First-principles data

Ti2ZrRh (P4/mmm)
functional: PBEsol
minimum optical phonon frequency ω<sub>min</sub> at the Γ point (imaginary modes negative): 130.3 cm-1